When Mo₂Se₆W (P-6m2) ((0001) biaxial strain, ε = +1.5%) is calculated with rev-vdW-DF2, the volume is 21.7 A^3/atom.

We ran DFT (PBEsol) on Co₂Fe₃Mn₆Ni (Cm) ((001) biaxial strain, ε = +1%) and found that its volume is 10.2 A^3/atom.

When GeIn₄O₄ (Cmc2₁) is calculated with DFT (r2SCAN), the volume is 22.2 A^3/atom.

We ran PET-MAD-S 1.6 (machine-learned potential) on ordered HfZrMo₀.₇₅W₀.₂₅Ir (P-43m) ((001) biaxial strain, ε = +1.5%) and found that its volume is 18.2 A^3/atom.